With SCAN+rVV10, we obtain for Li2Ti7Nb6O30 in P3, trigonal (uniaxial strain ∥ [1-100]: -4.5%, transverse dimensions constant) (remark: doubtful) a hole effective mass m_h* harmonically averaged over directions of 2.988 mₑ.
With PBEsol, we obtain for Nb2Co2SiGe in P-4m2, tetragonal ([001] axis strained uniaxially by +2.4%) a hole effective mass m_h* harmonically averaged over directions of 0.562 mₑ, a strain energy per atom of 7.042 meV per atom and a tension-positive uniaxial stress of 6.331 GPa.
With LDA, we obtain for Bi4SSeTe4 in Cm, monoclinic a hole effective mass m_h* harmonically averaged over directions of 0.348 mₑ.
Calculations on Sc2In2BN5 in R3m, rhombohedral with mBJ yield a hole effective mass m_h* harmonically averaged over directions of 0.824 mₑ.